Computed values

rhombohedral GaIn4Sb5 (space group R3m), (11-20) surface plane, thickness t = 9.3 Å; PBE+D3(BJ); ionization energy: 4.57 eV
CsCdBr3 (space group P63/mmc), (10-10) surface, 19.8 Å film; DFT (PBEsol); ionization energy: 5.73 eV
TiSiO4 (space group C2/m), (100) surface, 13.3 Å film; DFT (PBE); ionization energy: 5.80 eV
orthorhombic Au2K2GeSe4 (space group Fddd), (010) surface plane, thickness t = 14.0 Å; HSE06@PBE; ionization energy: 5.78 eV
zinc blende SiGe, (110) surface plane, H-terminated 5.9 Å slab; HSE06@PBE; ionization energy: 5.07 eV
orthorhombic Sn2Pb3Se2Te3 (space group Imm2), (010) surface plane, thickness t = 12.5 Å; DFT-LDA; ionization energy: 4.32 eV
orthorhombic potassium triselenide (space group Cmc21), (110) surface plane, thickness t = 17.9 Å; WC; ionization energy: 4.27 eV
orthorhombic GaIn4P5 (space group Imm2), (100) surface plane, thickness t = 6.1 Å; DFT (PBEsol); ionization energy: 5.25 eV